| Formula | Symmetry | Case | Functional | Nearest-neighbor distance averaged over all atoms [Å] | Film thickness (nucleus to nucleus) [Å] | Minimum distance between any two atoms [Å] |
|---|---|---|---|---|---|---|
| (11-20) Al₂Mo₄WTa surface | R-3m, no. 166 | 6.6 Å thick layer | r²SCAN | 2.672 | 4.570 | 2.591 |
| (001) Ag₃Au₄La₂ surface | Fmmm, no. 69 | 21.7 Å thick layer | r²SCAN | 2.896 | 19.58 | 2.750 |